1. gas-phase reaction Ir(thd)(CO)2 + H2 → IrH(CO)2 + Hthd, thd: 2,2,6,6-tetramethyl-3,5-heptanedionato: transition-state theory on r2SCAN-D4//PBE0-D3(BJ) (remark: not checked against measurements; the saddle lies below the separated products; oxidative addition wasn't searched) log10 of the rate per molecule in s⁻¹ under 100 Pa of the co-reactant (200 °C) -9.8, log10 of the rate per molecule in s⁻¹ under 100 Pa of the co-reactant (300 °C) -7.3, log10 of the rate per molecule in s⁻¹ under 100 Pa of the co-reactant (400 °C) -5.5
2. gas-phase reaction ZrBr4 + HF → ZrFBr3 + HBr: transition-state theory on ωB97M-V//PBE0-D3(BJ) (remark: not checked against measurements; the barrier from the reactants' complex may be much higher) log10 of the rate per molecule in s⁻¹ under 100 Pa of the co-reactant (200 °C) 3.1, log10 of the rate per molecule in s⁻¹ under 100 Pa of the co-reactant (300 °C) 3.2, log10 of the rate per molecule in s⁻¹ under 100 Pa of the co-reactant (400 °C) 3.3